Simulation summary

compound; space group; case; theory; remark; result; measured
Br4GeK2; No. 12; -; GGA-PBEsol; -; calculated band gap 2.23 eV; -
As3Ga2In2Sb; No. 156; -; r²SCAN; -; volume 27.2 Å³ per atom; -
BaRh2Zn; No. 12; -; r²SCAN; -; volume 23.5 Å³ per atom; -
AlAuZr; No. 216; -; GGA-PBEsol; without LO-TO splitting; highest zone-center phonon 258 cm⁻¹; -
Hf2S6Zr; No. 8; +2% uniaxial strain along [100]; PET-OMAD-S (machine-learned potential); -; volume 21.8 Å³ per atom; -
BiK2LaTe4; No. 10; -; PET-MAD-S 1.6 (machine-learned potential); without LO-TO splitting; highest zone-center phonon 137 cm⁻¹; -
AlAsGa2Sb2; No. 119; -3% uniaxial strain along [110]; mBEEF; -; "density of states within about 0.2 eV of the Fermi level 0.362 states/eV per atom; uniaxial stress, positive in tension -3.404 GPa"; -
SnVZr; No. 129; on the lattice of ZrTiSn; PBEsol+DMFT; -; calculated band gap 0.00 eV; -
BaHgSn; No. 187; -; HSE; -; "density of states within about 0.2 eV of the Fermi level 0.265 states/eV per atom; mean Fermi velocity 3.475 10⁵ m/s; shear modulus (Hill average) 22.34 GPa; Young's modulus (Hill average) 55.13 GPa; elastic constant C11 81.59 GPa; elastic constant C12 26.34 GPa"; -
β-magnesium silicide; -; +1.5% shear strain between [001] and [110]; LAK; -; calculated band gap 0.74 eV; unstrained Mg2Si (Fm-3m): band gap 0.78 eV (0 K)
BrCaNSr; No. 160; -; r²SCAN; -; calculated band gap 2.50 eV; -
InSnF5; Immm; +1.5% biaxial strain in the (001) plane; HSE; -; calculated band gap 3.21 eV; -